r²SCAN+rVV10 on r²SCAN geometries predicts that an extra Rh atom in phosphosilicate glass with one P to eight Si (charge 0, mean over cells) (remark: not checked against measurements; the glass is a bond-switching model) has an effective migration barrier over 10 Å, measured from the lowest site of 1.57 eV. DD-PBE0 on r²SCAN geometries gives a-SiOₓ, x = 1.5, with a single Ag interstitial (charge 0, mean over cells) (remark: not checked against measurements; the glass is a bond-switching model; charge or spin leaves the guest in some cells) an effective migration barrier over 10 Å, measured from the lowest site of 1.16 eV. r²SCAN+rVV10 on r²SCAN geometries predicts that Sr_i in a-Si:H ([H] = 10 at.%) (charge +2, mean over cells) (remark: not checked against measurements; a learned potential made the glass; a lower path may be missing; a saddle is unconfirmed) has an effective migration barrier over 10 Å, measured from the lowest site of 3.26 eV. HSE06 on r²SCAN geometries gives amorphous ZrSiO4 with one added Ag atom (charge +1, mean over cells) (remark: not checked against measurements; a learned potential made the glass) an effective migration barrier over 10 Å, measured from the lowest site of 1.66 eV. r²SCAN+rVV10 on r²SCAN geometries gives amorphous La2O3 with one added Ti atom (charge +4, mean over cells) (remark: not checked against measurements; a learned potential made the glass; a saddle is unconfirmed; a lower path may be missing; the glass settles at the lowest site, which raises the barrier) an effective migration barrier over 10 Å, measured from the lowest site of 8.38 eV. PBEsol on r²SCAN geometries predicts that an extra Zn atom in amorphous Zn2SiO4 (charge +2, mean over cells) (remark: not checked against measurements; a learned potential made the glass) has an effective migration barrier over 10 Å, measured from the lowest site of 1.78 eV. DD-PBE0 on r²SCAN geometries predicts that amorphous Nb2O5 with one added Ir atom (charge +1, mean over cells) (remark: not checked against measurements; a learned potential made the glass) has an effective migration barrier over 10 Å, measured from the lowest site of 2.36 eV. DFT-r2SCAN gives a-SiOₓ, x = 1.75, with a single Co interstitial (charge +1, mean over cells) (remark: not checked against measurements; the glass is a bond-switching model) an effective migration barrier over 10 Å, measured from the lowest site of 0.80 eV. r²SCAN+rVV10 on r²SCAN geometries gives an extra Ti atom in silicon-rich hydrogenated amorphous silicon nitride (SiN:H) with 13% H (charge +1, mean over cells) (remark: not checked against measurements; the glass is a bond-switching model) an effective migration barrier over 10 Å, measured from the lowest site of 3.10 eV. DD-PBE0 on r²SCAN geometries predicts that amorphous Al3O3N with one added Ga atom (charge +1, mean over cells) (remark: not checked against measurements; a learned potential made the glass; a lower path may be missing) has an effective migration barrier over 10 Å, measured from the lowest site of 2.88 eV. DD-PBE0 on r²SCAN geometries predicts that an interstitial Rh in organosilicate glass (SiCOH), CH3/Si = 1/3 (charge 0, mean over cells) (remark: not checked against measurements; the glass is a bond-switching model) has an effective migration barrier over 10 Å, measured from the lowest site of 1.23 eV. DD-PBE0 on r²SCAN geometries gives amorphous ZrSiO4 with one added Rh atom (charge +1, mean over cells) (remark: not checked against measurements; a learned potential made the glass; an electronic state is unsure) an effective migration barrier over 10 Å, measured from the lowest site of 1.87 eV.